Simulation summary

According to r2SCAN, AgCr₂Se₃Cl (Ima2) (element: Cl) has an electric field gradient V_zz at the Cl site of -1.08 10²¹ V/m², an asymmetry parameter of the electric field gradient at the chlorine site of 0.55, a ³⁵Cl nuclear quadrupole coupling constant of 2.14 MHz and a chlorine-35 nuclear quadrupole resonance (NQR) frequency of 1.12 MHz.
At the r2SCAN level, CsNaCdTe2 (I-4m2) shows an ion-clamped dielectric constant (r²SCAN) of 5.37.